Simulation summary

| Compound | Space group | Case | Method | Result |
|---|---|---|---|---|
| ZnGeO2 | Cm, no. 8 | cell parameters taken from SnGeO2 | rev-vdW-DF2 | ⟨d_NN⟩ 1.985 angstrom; mean Zn-site bond distance (CN = 4) 2.184 angstrom |
| Ba2ZrSnO6 | P4/mmm, no. 123 | (110) in-plane biaxial strain of +2.4%, no out-of-plane cell relaxation | GGA-PBEsol | ⟨d_NN⟩ 2.270 angstrom; shortest Zr nearest-neighbour distance 2.080 angstrom; longest Zr–neighbour distance in the first coordination sphere 2.136 angstrom |